DFT results

Within HSE06 on r²SCAN+rVV10 geometries, Ca/Hf co-substituted Al₀.₇₅Sc₀.₂₅N in the layered hexagonal phase, kept flat, with cation-site fractions of 8.33% and 8.33%, respectively (stress-free, one quasi-random Al28Sc12Hf4Ca4N48 cell) (remark: not checked against measurements) is found to have an E_VBM − E_VBM(wurtzite), aligned at the anions of 0.48 eV and a lowest unoccupied level relative to that of the wurtzite phase, aligned at the anions of -0.27 eV. rock salt AlN with Sb on 8.33% of the cation sites (stress-free, one quasi-random Al44Sb4N48 cell) was studied in HSE06 on r²SCAN+rVV10 geometries (remark: not checked against measurements), where its E_VBM − E_VBM(wurtzite), aligned at the anions equals 0.28 eV and its lowest unoccupied level relative to that of the wurtzite phase, aligned at the anions equals 0.92 eV.